At the LAK ΔSCF on r2SCAN geometries level, an O atom (neighbours Ga at 1.81 Å (which has 4 O), In at 2.05 Å (5 O), In at 2.13 Å (6 O)) in amorphous InGaZnO<sub>4</sub> generated with a cooling rate of 3 K/ps (defect-free, quenched sample 7) (remark: not checked against measurements; a learned potential made the glass) shows an O 1s core-level binding energy shift relative to the O average in the defect-free film of 0.02 eV.